Computed values

Within PET-OMat-S (machine-learned potential), HgMnTe2 [No. 115] (remark: not the ground state; without LO-TO splitting) is found to have a maximum zone-center phonon frequency (no LO-TO splitting) of 179 cm-1. WC-type niobium nitride (under uniaxial strain of +1% in the [0001] direction, other dimensions fixed) was studied in DFT (PBE), where its electronic density of states near the Fermi level (within about 0.2 eV) equals 0.107 states/eV per atom, its total energy per atom referenced to zero strain equals 2.416 meV atom⁻¹ and its longitudinal stress in uniaxial tension (+) or compression (−) equals 7.251 GPa. Within MACE-MPA-0 (machine-learned potential), MgGeN2 (magnesium germanium nitride) [No. 160] (+0.75% isotropic strain within the (0001) plane) is found to have a total energy per atom referenced to zero strain of 1.283 meV atom⁻¹ and an average in-plane stress (tensile positive) of 2.159 GPa. Within DFT (PBE), a 2D sheet of PbBr2 (lead bromide) is found to have a VBM depth below vacuum of 7.02 eV. Within DFT (PBE), TiSiO4 (titanium orthosilicate) [No. 65] (remark: without LO-TO splitting) is found to have a maximum zone-center phonon frequency (no LO-TO splitting) of 827 cm-1. CaCdI4 [C2/m] was studied in PET-OMat-S+D3(BJ) (machine-learned potential) (remark: without LO-TO splitting), where its maximum zone-center phonon frequency (no LO-TO splitting) equals 201 cm-1. Within r2SCAN meta-GGA, Ga5AlN5P [P3m1] (+4.5% biaxial strain in the (0001) plane) is found to have an electronic density of states near the Fermi level (within about 0.4 eV) of 0.033 states/eV per atom. Within MACE-MPA-0 (machine-learned potential), SnTiSi2O8 [No. 65] (remark: without LO-TO splitting) is found to have a maximum zone-center phonon frequency (no LO-TO splitting) of 850 cm-1.